{"compound": "Sn2ClF7", "space_group": "P-4m2", "method": "r2SCAN+rVV10", "shear modulus [GPa]": 23, "Young's modulus [GPa]": 55}